r2SCAN+rVV10 gives a (0 1 0)-oriented surface of InYSe3 (space group Cmc21) an ionization potential of 6.5 eV.